First-principles data

At the LAK on r²SCAN+rVV10 geometries level, HfS2 (P-3m1) with As replacing 5.56% of the S atoms, i.e. 1.7×10²¹ As atoms per cm³ (periodically doped bulk layered solid, neutral dopants, cell held at the pristine r2SCAN+rVV10 size and shape, no spin-orbit interaction) (remark: not checked against measurements; its carriers are neither clearly free nor bound; the valence band edge is ill-defined) shows a calculated mean position of the minority-spin As p level in the band gap with respect to the valence band top of 0.26 eV, a calculated bottom of the As p in-gap level in the minority-spin channel, referenced to the valence band maximum of -0.29 eV, a calculated upper edge of the minority-spin As p in-gap level relative to the VBM of 1.08 eV, a filling of the minority-spin As p level in the gap of 62 % and a fraction on the arsenic atom of the minority-spin As p level in the gap of 32 %.